## gaseous MnCp(CO)2(OH2), name: aquadicarbonyl(cyclopentadienyl)manganese
PBE0-D3(BJ)//ωB97X-D3(BJ) results
remark: not checked against measurements; the double hybrid and the other functionals disagree
adiabatic IP: 6.26 eV
adiabatic electron affinity (anion is a weakly bound complex of fragments): 1.33 eV

## gaseous AlMe2(NC4H8), name: dimethyl(pyrrolidino)aluminium
ωB97M-V//ωB97X-D3(BJ) results
remark: not checked against measurements
adiabatic IP: 7.42 eV

## gaseous Se(NH2)(NHtBu), name: amido(tert-butylamido)selenium
B2GP-PLYP-D3(BJ)//ωB97X-D3(BJ) results
remark: not checked against measurements; the ion is at best metastable
adiabatic IP: 7.35 eV
adiabatic electron affinity: -0.13 eV
vertical detachment energy of the anion: 1.31 eV

## gaseous GaH2(hmds), name: (bis(trimethylsilyl)amido)dihydridogallium
r2SCAN-D4//ωB97X-D3(BJ) results
remark: not checked against measurements
adiabatic IP: 7.66 eV
adiabatic electron affinity: 0.57 eV
vertical detachment energy of the anion: 1.59 eV

## gaseous Te(NiPr2), name: (diisopropylamido)tellurium
ωB97M-V//ωB97X-D3(BJ) results
remark: not checked against measurements; a ground state's spin is unsure; spin-contaminated
adiabatic IP: 7.17 eV

## gaseous ScH(OiPr), name: hydrido(isopropoxo)scandium
ωB97M-V//ωB97X-D3(BJ) results
remark: not checked against measurements
adiabatic IP: 5.94 eV

## gaseous SbH(OSiMe3), name: hydrido(trimethylsiloxo)antimony
ωB97M-V//ωB97X-D3(BJ) results
remark: not checked against measurements
adiabatic IP: 7.54 eV

## gaseous WHEt5, name: pentaethylhydridotungsten
B2GP-PLYP-D3(BJ)//ωB97X-D3(BJ) results
remark: not checked against measurements
adiabatic ionization energy (rearranged cation): 5.55 eV
vertical electron affinity EA_v: 0.20 eV
electron affinity (adiabatic, anion rearranged): 1.00 eV
vertical photodetachment energy of the anion in its rearranged form: 1.50 eV

## gaseous MgCp(NH3), name: ammine(cyclopentadienyl)magnesium
ωB97M-V//ωB97X-D3(BJ) results
remark: not checked against measurements
adiabatic IP: 4.57 eV